{"formula": "bare (0001)-oriented cobalt surface", "case": "surface Co atom (bonded to H and 9 Co, and to Si of the adsorbate; 0.1 Å above the adsorbate-free surface's top heavy atom) beside reacted SiH(NMe2)3 (split into C6H18N3Si (on Co) and H (on Co)), coverage 1.19 per nm²", "xc": "r²SCAN ΔSCF on r²SCAN+rVV10 geometries", "remark": "its lab check passed, but had no case like this; other products may be lower; about the mean of a spin-split line", "Co 2p3/2 chemical shift referenced to the substrate's own Co 2p3/2 line [eV]": 0.01, "initial-state contribution to the Co 2p3/2 core-level shift relative to the substrate peak [eV]": -0.10, "final-state (screening) contribution to the Co 2p3/2 binding energy shift from the substrate line [eV]": 0.11}
{"formula": "clean CoSi2(111) with the surface stacking sequence Si/Co/Si", "case": "surface Co atom (bonded to 7 Si, and to Mo of the adsorbate; 0.5 Å below the adsorbate-free surface's top heavy atom) beside intact adsorbed MoO2Cl2, coverage 0.91 per nm²", "xc": "r²SCAN ΔSCF on r²SCAN+rVV10 geometries", "remark": "its lab check passed, but had no case like this; partly dissociated, with a bond stretched by over 18%", "Co 2p3/2 chemical shift referenced to the substrate's own Co 2p3/2 line [eV]": -0.09, "initial-state contribution to the Co 2p3/2 core-level shift relative to the substrate peak [eV]": 0.16, "final-state (screening) contribution to the Co 2p3/2 binding energy shift from the substrate line [eV]": -0.25}